Computed values

IrAg₇ (space group #225), +3% biaxial strain in the (001) plane; CHGNet 0.3.0 (machine-learned potential); strain energy 6.272 meV per atom; half-trace of the in-plane stress tensor (compression negative) 1.843 GPa
La₂Cu₃Ge (space group #25); GGA-PBEsol; lowest Γ-point phonon frequency excluding acoustic modes (imaginary reported as negative) 69.36 1/cm; electron-phonon coupling parameter 0.533; mean free path le of conduction electrons at room temperature 4.011 nm
BaSr₂Ca₂Mg (space group #119); HSE; cell volume per atom 47.7 Å³ per atom
CsGaF₄ (space group #123); HSE; computed E_gap 7.83 eV
In3YSb2S6 (space group Cm); HSE; formation enthalpy -0.68 eV per atom
BaCuSi₂ (space group #166); HSE (remark: doubtful); Fermi-surface average of vF 6.479 10⁵ m/s
RbLiMgS2 (space group I-4m2); HSE; computed E_gap 4.35 eV
HgBe₃S₂Te₂ (space group #160); r²SCAN; N(E) within ~0.2 eV of EF 0.186 states/eV per atom
monteponite (CdO), -2.4% uniaxial strain along [001]; LDA; N(E) within ~0.2 eV of EF 0.155 states/eV per atom; Fermi-surface average of vF 2.353 10⁵ m/s; strain energy 4.657 meV per atom; uniaxial normal stress (compression negative) -5.169 GPa
Na₂TlBiI₆ (space group #146); GGA-PBEsol; mean electronic dielectric constant ε∞ 5.264; polarization-averaged long-wavelength refractive index 2.294
Sc₂Co₃Ga (space group #166); r²SCAN (remark: without LO-TO splitting); highest optical phonon frequency at Γ 342 1/cm
ordered HfSe₁.₅Te₀.₅ (space group #8), at 4 GPa; r2SCAN+D3(BJ); computed E_gap 0.00 eV